DFT results

## Mn5Sr5O13 in P4/m
r2SCAN+U results
E above hull: 4 meV/atom
calculated density: 5.40 g/cc

## Hf3ZrO8 in P1, electrons
r2SCAN + spin-orbit coupling results
Seebeck coefficient at 600 K and a carrier concentration of 1e+18 cm⁻³: -765 μV K⁻¹
Seebeck coefficient at 600 K and a carrier concentration of 1e+19 cm⁻³: -567 μV K⁻¹
Seebeck coefficient at 600 K and a carrier concentration of 1e+20 cm⁻³: -371 μV K⁻¹
Seebeck coefficient at 600 K and a carrier concentration of 1e+21 cm⁻³: -189 μV K⁻¹

## Eu2PI in R-3m
r2SCAN+rVV10 results
√⟨u²⟩ per Cartesian component for Eu at 298 K: 0.101 Å
√⟨u²⟩ per Cartesian component for P at 298 K: 0.099 Å
√⟨u²⟩ per Cartesian component for I at 298 K: 0.113 Å

## LiNiPO4 in Cmcm, at 300 K
r2SCAN+U results
a-axis κph within one 100 nm crystallite: 6.8 W/m-K
b-axis κph within one 100 nm crystallite: 6.0 W/m-K
phonon thermal conductivity in the c direction inside one 100 nm grain: 7.1 W/m-K

## ZnC4N6 in Pnma, holes
r2SCAN + spin-orbit coupling results
remark: The holes are so heavy that they may hop rather than move in bands, which the calculation assumes
Seebeck coefficient at 300 K and a carrier concentration of 1e+18 cm⁻³: 805 μV K⁻¹
Seebeck coefficient at 300 K and a carrier concentration of 1e+19 cm⁻³: 606 μV K⁻¹
Seebeck coefficient at 300 K and a carrier concentration of 1e+20 cm⁻³: 408 μV K⁻¹
Seebeck coefficient at 300 K and a carrier concentration of 1e+21 cm⁻³: 208 μV K⁻¹

## SmSI in R-3m
r2SCAN+rVV10 and r2SCAN results
Fröhlich electron-phonon coupling parameter for holes: 2.04
polaronic binding energy of a hole: 51 meV
hole-polaron mass m_pol: 1.2 m_e
average LO phonon energy: 24 meV

## elpasolite-type N2H8NaFeF6
r2SCAN+U results
remark: has imaginary modes
largest imaginary phonon frequency: -331 1/cm
maximum phonon frequency: 3525 1/cm
frequency of the uppermost LO branch as q → 0: 3525 1/cm

## YP5O14 in C2/c, at 600 K
r2SCAN results
lattice thermal conductivity along the a axis: 1.4 W/m-K
LTC along the b-axis: 1.3 W/m-K
LTC along the c-axis: 1.3 W/m-K

## Ag2NdSi2 in I4/mmm
r2SCAN results
ħω_p,a: 4.5 eV
c-axis plasma frequency: 4.1 eV

## BeS in P63mc, electrons
HSE06 + spin-orbit coupling results
Seebeck coefficient at 600 K and a carrier concentration of 1e+18 cm⁻³: -578 μV K⁻¹
Seebeck coefficient at 600 K and a carrier concentration of 1e+19 cm⁻³: -380 μV K⁻¹
Seebeck coefficient at 600 K and a carrier concentration of 1e+20 cm⁻³: -188 μV K⁻¹
Seebeck coefficient at 600 K and a carrier concentration of 1e+21 cm⁻³: -48 μV K⁻¹

## CaSbAsO6 in P-31c, electron carriers
r2SCAN + spin-orbit coupling results
Seebeck coefficient at 900 K and a carrier concentration of 1e+18 cm⁻³: -536 μV K⁻¹
Seebeck coefficient at 900 K and a carrier concentration of 1e+19 cm⁻³: -339 μV K⁻¹
Seebeck coefficient at 900 K and a carrier concentration of 1e+20 cm⁻³: -159 μV K⁻¹

## Cs2DyCl5 in Pnma
HSE06 results
high-frequency dielectric constant: 2.69
RI: 1.64
birefringence: 0.014
reflectance in the transparent region below the gap: 0.059
electronic polarisability: 22.5 Å³ per formula unit

## AlMnLa3Se7 in P6_3, calculated at 600 K
r2SCAN+rVV10 results
a-axis κph within one 100 nm crystallite: 0.56 W/m-K
b-axis κph within one 100 nm crystallite: 0.56 W/m-K
phonon thermal conductivity in the c direction inside one 100 nm grain: 0.79 W/m-K

## Y3LuO6 in C2
r2SCAN results
E above hull: 2 meV/atom
cohesive energy Ec: 7.24 eV/atom
calculated density: 6.09 g/cc

## alpha-SrCN2, electron carriers
r2SCAN + spin-orbit coupling results
Seebeck coefficient at 900 K and a carrier concentration of 1e+18 cm⁻³: -585 μV K⁻¹
Seebeck coefficient at 900 K and a carrier concentration of 1e+19 cm⁻³: -387 μV K⁻¹
Seebeck coefficient at 900 K and a carrier concentration of 1e+20 cm⁻³: -198 μV K⁻¹
Seebeck coefficient at 900 K and a carrier concentration of 1e+21 cm⁻³: -59 μV K⁻¹

## 1T-PtS2, holes in the valence band
PBEsol on HSE06 bands + spin-orbit coupling results
remark: Along at least one direction, the mobility isn't converged
300 K effective mass for conductivity in the a direction: 1.1 m_e
conductivity effective mass along the c axis at 300 K: 0.71 m_e

## BiAuOS in C2/m
r2SCAN + spin-orbit coupling results
remark: The undoped crystal's own electrons and holes change the coefficient by 10 μV/K or more up to 10²⁰ per cm³ at 300 K, up to 10²⁰ at 600 K and up to 10²⁰ at 900 K, and the second set's often at heavier doping and lower temperature too. Those values hang on the overlap, and on giving electrons and holes the same relaxation time. r2SCAN can close a real gap. HSE06 gives these bands a gap of 0.03 eV
relaxation-time-normalized electrical conductivity of the undoped crystal at 300 K: 12 ×10¹⁸ per Ω m s
relaxation-time-normalized electrical conductivity of the undoped crystal at 600 K: 14 ×10¹⁸ per Ω m s
relaxation-time-normalized electrical conductivity of the undoped crystal at 900 K: 17 ×10¹⁸ per Ω m s

## Ta6Ba3Si4O26 in P-62m
r2SCAN results
max. polar LO freq.: 1233 1/cm

## AuRbCl4 in C2/c
r2SCAN+rVV10 results
maximum phonon frequency: 364 1/cm
frequency of the uppermost LO branch as q → 0: 360 1/cm
mean vibrational frequency: 151 1/cm
first-moment Debye temperature: 290 K
largest gap in the vibrational density of states (VDOS): 125 1/cm
energy of zero-point lattice vibrations: 28.1 meV/atom

## garnet-type Zn3Ca3Te2O12, calculated at 600 K
r2SCAN results
size of cubic forces relative to harmonic forces in per cent for classical thermal motion: 21
percent 4-phonon contribution to τ⁻¹ of heat-carrying phonons: 8
percentage contribution of tunneling to thermal conductivity: 35

## CuAlGeSe4 in I-4
HSE06 + spin-orbit coupling results
undoped Seebeck coefficient at 900 K: -388 μV K⁻¹

## TaNiO4 in I4_1md
HSE06 results
high-frequency dielectric constant: 7.04
RI: 2.65
birefringence: 0.580
reflectance in the transparent region below the gap: 0.205
electronic polarisability: 10.3 Å³ per formula unit

## HgGeS in P3m1
r2SCAN + spin-orbit coupling results
remark: The undoped crystal's own electrons and holes change the coefficient by 10 μV/K or more up to 10¹⁸ per cm³ at 600 K and up to 10¹⁹ at 900 K, and the second set's often at heavier doping and lower temperature too. Those values hang on the gap, and on giving electrons and holes the same relaxation time. r2SCAN usually makes a gap too narrow. HSE06 gives these bands a gap of 0.94 eV
undoped Seebeck coefficient at 600 K: -242 μV K⁻¹
undoped Seebeck coefficient at 900 K: -166 μV K⁻¹

## Sn2LaCa in Amm2
PBEsol + spin-orbit coupling results
rms Fermi velocity √⟨v_F²⟩: 0.31 ×10⁶ m/s
logarithmic average phonon frequency ω_log: 12 meV
coupling-weighted RMS phonon energy: 14 meV
λ⟨(ħω)²⟩: 69 meV²
median phonon energy weighted by α²F(ω)/ω: 12 meV
energy of the highest-frequency phonon mode: 22 meV